Simulation summary

| crystal | space group | system | method | remark | result |
|---|---|---|---|---|---|
| MgTa2O6 | P321 | - | r²SCAN | - | Mg RMS displacement per axis at 0 K 0.048 Å; Ta RMS displacement per axis at 0 K 0.026 Å; O RMS displacement per axis at 0 K 0.052 Å |
| arsenopyrite-type RhP2 | P21/c | - | r²SCAN | - | one-dimensional root-mean-square displacement of phosphorus at 0 K 4.2 pm; one-dimensional root-mean-square displacement of phosphorus at 300 K 5.9 pm; one-dimensional root-mean-square displacement of rhodium at 0 K 2.9 pm; one-dimensional root-mean-square displacement of rhodium at 300 K 5.0 pm |
| Ba2CaIn2As4 | C2/m | - | HSE06+SOC | - | thermopower of the undoped material at 600 K assuming DOS-proportional scattering -602 μV/K; thermopower of the undoped material at 900 K assuming DOS-proportional scattering -395 μV/K |
| SrGeO3 | C2/c | - | r²SCAN | - | F_vib(50 K) 64 meV atom⁻¹; F_vib(100 K) 62 meV atom⁻¹; F_vib(200 K) 50 meV atom⁻¹; F_vib(298 K) 30 meV atom⁻¹; F_vib(600 K) -66 meV atom⁻¹; F_vib(1000 K) -249 meV atom⁻¹ |
| CaY2Te4 | P2/m | valence-band holes | r2SCAN+SOC | The undoped crystal's own electrons and holes change the coefficient by 10 μV/K or more up to 10¹⁹ per cm³ at 900 K, and the second set's often at heavier doping and lower temperature too. Those values hang on the gap, and on giving electrons and holes the same relaxation time. r2SCAN usually makes a gap too narrow. HSE06 gives these bands a gap of 0.90 eV | maximum S²σ/τ at 300 K for abs(S) ≥ 100 μV/K 3.8 ×10¹⁰ W/(m K² s) |
| Ca2PF | Pmmn | T = 600 K | r²SCAN | - | median MFP of heat-carrying phonons 7.6 nm; median velocity of the phonons responsible for heat conduction 3.2 km/s; median phonon lifetime (heat-carrying modes) 2.1 ps |
| KCoP3O9 | P-6c2 | - | r2SCAN+U and HSE06 | - | highest polar longitudinal optical phonon frequency 1343 cm-1 |
| Sr2CrSnO6 | C2/m | - | r2SCAN+U and HSE06 | - | static relative permittivity 24.9 |
| RuAsP | Pmn21 | - | r²SCAN | - | refractive index for polarisation parallel to the a-axis 4.022; refractive index for light polarized along the b axis 4.606; index of refraction for c-polarized light 4.366 |
| ordered Mg0.2Cd0.8O | I4/m | - | r²SCAN | - | static relative permittivity 24.5 |
| Sm3Si6N11 | P4bm | - | r²SCAN | - | largest electro-optic tensor element rij 1.90 pm/V; max. electro-optic FOM (n³r) 21.8 pm/V; largest electro-optic n³r normalised to the permittivity along the field 1.96 pm/V |
| Sr2ZrO4 | Pbam | T = 600 K | r²SCAN | - | median MFP of heat-carrying phonons 11 nm; median velocity of the phonons responsible for heat conduction 3.1 km/s; median phonon lifetime (heat-carrying modes) 3.3 ps |
| ordered Ga0.5Al0.5Sb | R3m | electrons in the conduction band | HSE06+SOC | - | maximum S²σ/τ at 300 K for abs(S) ≥ 100 μV/K 1.2 ×10¹⁰ W/(m K² s); maximum S²σ/τ at 600 K for abs(S) ≥ 100 μV/K 28 ×10¹⁰ W/(m K² s) |
| LaHfSbO6 | P-31c | - | r²SCAN | - | specific heat capacity at constant volume cV (T = 298 K) 0.323 J/(g K) |
| AgAsSeO6 | P312 | electrons in the conduction band | r2SCAN+SOC | The undoped crystal's own electrons and holes change the coefficient by 10 μV/K or more up to 10¹⁹ per cm³ at 900 K, and the second set's often at heavier doping and lower temperature too. Those values hang on the gap, and on giving electrons and holes the same relaxation time. r2SCAN usually makes a gap too narrow. HSE06 gives these bands a gap of 1.97 eV | Seebeck coefficient S at T = 300 K and doping concentration 1e+18 cm⁻³ -373 μV/K; Seebeck coefficient S at T = 300 K and doping concentration 1e+19 cm⁻³ -185 μV/K; Seebeck coefficient S at T = 300 K and doping concentration 1e+20 cm⁻³ -55 μV/K |
| Y4Fe3B6 | C2/m | - | r²SCAN | - | axial strain εa (%) at a volume strain of 1% 0.23; percentage b-axis strain at 1% volumetric strain 0.28; percentage change in lattice constant c for a volume change of 1% 0.53 |